Computed values

Ba2CoNiO5 (P4/mmm, No. 123) was studied in PBE, where its volumetric mass density equals 6.381 g/cm^3, its nearest-neighbor distance averaged over all atoms equals 2.092 Å, its a-axis length equals 5.632 Å, its cell length c equals 3.875 Å and its mean separation ⟨d⟩ between barium and its 10 closest neighbors equals 2.788 Å. Within PBEsol, Cr3N8Ta4W (P-6m2, No. 187) is found to have a volumetric mass density of 12.57 g/cm^3, a nearest-neighbor distance averaged over all atoms of 2.119 Å, an a-axis length of 5.709 Å, a cell length c of 5.503 Å, a mean separation ⟨d⟩ between tungsten and its 6 closest neighbors of 2.113 Å and a mean separation ⟨d⟩ between chromium and its 6 closest neighbors of 2.108 Å. CdMgO8S2 (Amm2, No. 38) was studied in r2SCAN, where its volumetric mass density equals 3.872 g/cm^3, its nearest-neighbor distance averaged over all atoms equals 1.581 Å, its a-axis length equals 6.550 Å, its b-axis length equals 6.555 Å, its cell length c equals 6.569 Å and its mean separation ⟨d⟩ between magnesium and its 6 closest neighbors equals 2.153 Å. AlAs2Ga (P4/mmm, No. 123) was studied in PBE, where its volumetric mass density equals 5.347 g/cm^3, its nearest-neighbor distance averaged over all atoms equals 2.672 Å, its mean separation ⟨d⟩ between aluminum and its 6 closest neighbors equals 2.675 Å and its mean separation ⟨d⟩ between gallium and its 6 closest neighbors equals 2.675 Å. SrTe3Ti (P6_3/mmc, No. 194) was studied in PBE, where its volumetric mass density equals 5.526 g/cm^3, its nearest-neighbor distance averaged over all atoms equals 2.975 Å, its a-axis length equals 7.595 Å, its cell length c equals 6.235 Å and its mean separation ⟨d⟩ between strontium and its 12 closest neighbors equals 3.774 Å. Within r2SCAN, C2N2Nb3Ta (I4/mmm, No. 139) is found to have a volumetric mass density of 9.696 g/cm^3, a nearest-neighbor distance averaged over all atoms of 2.212 Å, an a-axis length of 4.439 Å, a cell length c of 8.895 Å, a mean separation ⟨d⟩ between niobium and its 6 closest neighbors of 2.224 Å and a mean separation ⟨d⟩ between tantalum and its 6 closest neighbors of 2.213 Å. Within PBE+D3(BJ), GaLa3Sc2Te9 (P31m, No. 157) is found to have a volumetric mass density of 5.173 g/cm^3, a nearest-neighbor distance averaged over all atoms of 2.847 Å, an a-axis length of 7.847 Å, a cell length c of 10.38 Å, a mean separation ⟨d⟩ between scandium and its 4 closest neighbors of 2.814 Å and a mean separation ⟨d⟩ between gallium and its 4 closest neighbors of 2.674 Å. Au2CdZn (P2/m, No. 10) was studied in PBEsol, where its volumetric mass density equals 13.95 g/cm^3, its nearest-neighbor distance averaged over all atoms equals 2.831 Å, its mean separation ⟨d⟩ between cadmium and its 12 closest neighbors equals 2.891 Å and its mean separation ⟨d⟩ between zinc and its 12 closest neighbors equals 2.891 Å.